DFT results

MACE-MPA-0 (machine-learned potential) gives cubic Cr₆AlGe (Pm3̄, No. 200) (at the lattice parameters of Mo₆AlGe) a lowest ω_opt(Γ) (< 0 if imaginary) of 55.34 cm-1. PET-OMat-S (machine-learned potential) gives tetragonal MnRe₃Ga₄Si₄ (I4mm, No. 107) an average volume per atom of 14 Å³ per atom. AM05 gives orthorhombic BaCdSnO₄ (Pmc2₁, No. 26) an average high-frequency dielectric constant of 4.396 and a long-wavelength index of refraction (isotropic average) of 2.097. HSE06 hybrid DFT predicts that K2NaLiSSe (Pmm2) has a calculated smallest direct gap of 3.508 eV. WC gives SrPtZn (P-6m2) an E_form of -0.7 eV/atom. DFT (PBEsol) predicts that Y2Sc6C (Fm-3m) (on the lattice of Y2Sc6O) has a λep of 0.611 and an electron mean free path λ (300 K) of 1.707 nm. r2SCAN+D3(BJ)-ATM gives tetragonal BaTaNO₂ (P4mm, No. 99) an average high-frequency dielectric constant of 5.489 and a long-wavelength index of refraction (isotropic average) of 2.343. DFT (PBEsol) gives trigonal KGeO₆I (P312, No. 149) a lowest ω_opt(Γ) (< 0 if imaginary) of 103.4 cm-1, an average high-frequency dielectric constant of 3.139, a long-wavelength index of refraction (isotropic average) of 1.772 and a birefringence (ne − no) of -0.301. EAM (force field) gives monoclinic Mg₂Au₂Al (C2/m, No. 12) (remark: doubtful: it relaxed to a cell whose proportions differ from the given one's by over 8%) a maximum zone-centre vibrational frequency of the computational cell of 272.7 cm-1. MS2 gives trigonal Be₂HgZn₃O₆ (P3m1, No. 156) (remark: doubtful: the gap is so narrow that the bands may be crossed or inverted) a calculated smallest direct gap of 0.021 eV. DFT (PBEsol) predicts that K2SnHfSe4 (P2/m) (+2.25% shear strain between [100] and [010]) (remark: without LO-TO splitting) has a maximum zone-center phonon frequency (no LO-TO splitting) of 181 cm-1. r2SCAN+rVV10 predicts that tetragonal NiAg₂Si (I4/mmm, No. 139) has an E_form of 0.2 eV/atom. MS-PBEl gives orthorhombic In₄AlPN₄ (Imm2, No. 44) an average volume per atom of 17 Å³ per atom. Hartree-Fock predicts that Na3WO3F3 (R3) has a Hill shear modulus of 27.52 GPa, an E_VRH of 69.23 GPa, a c11 of 93.07 GPa, a c12 of 33.97 GPa and a c13 of 25.74 GPa. DD-RSH-CAM gives orthorhombic YScIn₂N₄ (Pmm2, No. 25) (-3% strain applied along the [001] axis) a calculated smallest direct gap of 2.884 eV. DFT (PBEsol) gives hexagonal Ti₄C₂SbAs (P6̄m2, No. 187) an average DOS within approximately ±0.2 eV of the Fermi level of 0.536 states/eV per atom, a Hill shear modulus of 93.68 GPa, an E_VRH of 236.4 GPa, a c11 of 262.9 GPa, a c12 of 123.9 GPa and a c13 of 105.1 GPa. PET-OMat-S+D3(BJ) (machine-learned potential) gives Sn3PtS6Se2 (P3m1) (-1.2% uniaxial strain along [11-20]) an average volume per atom of 22 Å³ per atom. HSE06 hybrid DFT gives cubic Na₃TeF (Pm3̄m, No. 221) (+3.6% strain applied along the [111] axis) a calculated smallest direct gap of 3.338 eV. rVV10 predicts that triclinic PN₂F₅ (P1, No. 1) (remark: without LO-TO splitting) has a maximum zone-center phonon frequency (no LO-TO splitting) of 2320 cm-1. DFT-LDA predicts that cubic Sr₆ZrO₈ (Fm3̄m, No. 225) (remark: doubtful) has a direction-averaged hole mass mh (harmonic mean) of 1.329 m0. r2SCAN meta-GGA predicts that cubic Lu₃YO (Pm3̄m, No. 221) (at p = 0.5 GPa) has an average volume per atom of 22 Å³ per atom. MACE-MPA-0 (machine-learned potential) gives cubic LaSc₃S₄ (Pm3̄m, No. 221) an average volume per atom of 20 Å³ per atom. PET-MAD-S 1.6 (machine-learned potential) gives tetragonal NbSiAs (P4/nmm, No. 129) a lowest ω_opt(Γ) (< 0 if imaginary) of 116.2 cm-1. r2SCAN meta-GGA predicts that orthorhombic KAg₂Cl₃ (Immm, No. 71) has a lowest ω_opt(Γ) (< 0 if imaginary) of 14.64 cm-1, an average high-frequency dielectric constant of 3.365 and a long-wavelength index of refraction (isotropic average) of 1.835. DFT (PBEsol) predicts that HgGa4P4Te (R3m) (-3.6% biaxial strain in the (0001) plane) has an average volume per atom of 21 Å³ per atom. PET-OMAD-S (machine-learned potential) gives NaBaAgSnS4 (I-4) an E_form of -1.0 eV/atom. DFT (PBEsol) predicts that orthorhombic Rb₂PdF₂Br₂ (Pmm2, No. 25) (at the lattice parameters of Rb₂PdF₂Cl₂) has a calculated bandgap energy of 1.1 eV. DFT-LDA gives tetragonal SnTe₃ (P4/mmm, No. 123) (remark: doubtful) a lowest ω_opt(Γ) (< 0 if imaginary) of 41.69 cm-1. HISS predicts that TlCu3O2 (P2) has a calculated bandgap energy of 1.2 eV. rMS-RPBEl predicts that tetragonal Cu₂NiSiS₄ (I4̄2m, No. 121) (remark: not the ground state; doubtful: it includes the strain energy of another functional's geometry) has an E_form of -0.3 eV/atom. vdW-DF predicts that K3BAsP (Cc) has an E_form of -0.6 eV/atom. PET-MAD-S 1.6 (machine-learned potential) gives NbRuMo4 (P3m1) an E_form of 0.0 eV/atom.